Computed values

(11-20)-oriented rhombohedral CdPbSeTe surface [R3m], 6.5 Å thick film; HSE06@PBE; calculated E$_{g}$^dir: 2.406 eV
(0 0 1)-oriented rutile tin dioxide surface, 4.9 Å thick film; HSEsol; calculated E$_{g}$^dir: 2.093 eV [experiment: bulk SnO2 (rutile, P42/mnm): band gap 3.6 eV (direct, low temperature)]
(0001)-oriented corundum-type indium(III) oxide surface [R-3c], 7.3 Å thick film; revPBE+D3(BJ); calculated E$_{g}$^dir: 1.713 eV [experiment: bulk In2O3 (bixbyite, Ia-3): band gap 2.9 eV]
(0 0 1)-oriented monoclinic GeO$_{4}$Si surface [P2$_{1}$], 7.1 Å thick film; PBE0@PBE; calculated E$_{g}$^dir: 5.385 eV
gamma-indium monoselenide [R3m], isolated sheet, 1-layer-thick film; HSE06@PBE; calculated E$_{g}$^dir: 2.364 eV [experiment: bulk InSe (rhombohedral, R3m): smallest direct gap 1.35 eV]
MgZn3S3Se [R3m]; DFT-LDA; calculated E$_{g}$^dir: 1.297 eV
R8 Si [R-3]; hybrid DFT (HSE06); calculated E$_{g}$^dir: 1.513 eV [experiment: Si (Fd-3m): smallest direct gap 3.4 eV (300 K)]
rhombohedral BiSbTe$_{3}$ [R-3m], isolated sheet, 2L; r2SCAN+D4; calculated E$_{g}$^dir: 0.669 eV
Li3Sc2AlAs3I3 [P31m]; DFT (PBE); calculated E$_{g}$^dir: 1.318 eV
monoclinic MoS$_{2}$Te$_{2}$W [Cm], isolated sheet, 2L; HSE06@PBE; calculated E$_{g}$^dir: 1.467 eV
rhombohedral MgTe$_{2}$Zn [R3m]; HSE06@PBE; calculated E$_{g}$^dir: 2.195 eV
SnSSe [P2/m], sheet, 5 layers; PBE0; calculated E$_{g}$^dir: 2.297 eV
(0 0 1)-oriented orthorhombic MgO$_{2}$Sr surface [Pnma], 10.8 Å thick film; DFT (PBEsol); calculated E$_{g}$^dir: 2.932 eV
(1 0 0)-oriented orthorhombic As$_{2}$Ga$_{3}$P surface [Imm2], 3.9 Å thick film; revPBE+D3(BJ); calculated E$_{g}$^dir: 1.882 eV
monoclinic MoO$_{2}$Br$_{2}$ (molybdenum dibromide dioxide) [Cc], isolated sheet, 2L; GLLB-SC; calculated E$_{g}$^dir: 2.050 eV
rhombohedral SeTeW [R3m], isolated sheet, 1-layer-thick film; PBE0@PBE; calculated E$_{g}$^dir: 2.741 eV